Compound; Symmetry; Theory; Result
Sr₃Sc₂O₅Cl₂; I4/mmm; r²SCAN; "energy above hull 0.0 meV/atom; cohesive energy 5.89 eV/atom; density 4.19 g/cm³"
C₁₆H₂₁ClNRu; P-1; r²SCAN+rVV10 shifted to the HSE06 gap; "refractive index at long wavelengths 1.87; electronic permittivity 3.51; refractive index at 589 nm 2.11; birefringence at long wavelengths 0.104; birefringence at 589 nm 0.571; onset of direct absorption at 1 per μm 2.09 eV"
Cu₃Al; Pm-3n; r²SCAN; "interband ε2 (3 eV) 14; interband ε2 (5 eV) 6.9"
Cs₂CaYbBi₂; P-4m2; r²SCAN+rVV10; "electron mass (in the ab plane) 0.30 m_e; electron mass (along c) 0.43 m_e"
KScSn₂Br₈; P2/m; r²SCAN+rVV10; "energy above hull 71 meV/atom; cohesive energy 3.34 eV/atom; density 3.97 g/cm³; formation energy with spin-orbit coupling -1.334 eV/atom"
AgFe₂Cl₆; C2; r²SCAN+U+rVV10; "effective density of valence states at 300 K 2e+20 per cm³; distance to the next valence band of its spin 0.20 eV; distance to the valence top of the other spin 0.02 eV"
Rh5Cu5B2; F-43m; r²SCAN; "absorption of a small sphere in water (400 to 700 nm) 13 μm²/μm³; absorption of a small sphere in water (700 to 1350 nm) 3.7 μm²/μm³"
Ca₂VO₄Cl; Pbcm; r²SCAN shifted to the HSE06 gap; "refractive index at long wavelengths 1.88; electronic permittivity 3.55; refractive index at 589 nm 1.92; birefringence at long wavelengths 0.043; birefringence at 589 nm 0.046; Abbe number 32"